Formula & Symmetry & Case & measured & Method & Calculated band gap [eV] \\
\hline
ZnSiN$_{2}$ & R3m, #160 & at p = 20 GPa & - & vdW-DF2 & 1.32 \\
SnTaNbS4O2 & Cm & - & - & LDA & 0.00 \\
YRhC$_{2}$ & Amm2, #38 & uniaxial strain ε = +2% along [010] & - & HSE06 & 0.00 \\
B$_{3}$N$_{2}$As & R32, #155 & - & - & TASK & 1.85 \\
TaPd$_{2}$ & C2/m, #12 & - & - & r²SCAN & 0.00 \\
ScGa$_{2}$AlN$_{4}$ & R$\bar{3}$m, #166 & - & - & LDA & 1.36 \\
GaAl$_{2}$P$_{3}$ & P3m1, #156 & at p = 8 GPa & - & HSE06 & 2.10 \\
ramsdellite TiO2 & Pnma & -1.2% biaxial strain in the (100) plane & unstrained TiO2 (phase not stated): band gap 3.0 eV (298 K) & HSE06 & 4.19 \\